Computed values

Within r2SCAN+rVV10, a single ruthenium adatom on Cu(111) whose surface layer is a quarter Mg (remark: functionals disagree on its spin; the added element's arrangement is assumed) is found to have a d$_{min}$(adatom–Cu) at the saddle point of the lowest-energy hopping path of 2.28 Å, a vertical distance above the clean surface's outermost atom at the saddle of the minimum-barrier hop of 1.27 Å, a net Bader charge at the saddle point of the lowest-energy hopping path of -0.59 e and an absolute Hirshfeld spin moment of the adatom at the saddle point of the easiest hop of 2.05 μB.